- Y5Rh2Pt (space group No. 69), neutral antisite Pt on the Rh sublattice (PtRh), simulation box of 32 atoms: r2SCAN+rVV10 electronic density of states near the Fermi level (within about 0.4 eV) 0.780 states/eV per atom